Calculated properties

Task: estimate the GGA-PBEsol result for the trigonal Li2NbF6 (10-10) surface (space group #162) (thickness t = 12.8 Å).
Answer: specific surface energy 0.28 J/m²

Task: estimate the GGA-PBEsol result for a neutral Mg-on-Pd antisite (site 1 of 3) in Ba2MgPd4In3 (space group P-4m2) (30-atom cell, from the pure elements).
Answer: formation enthalpy 0.99 eV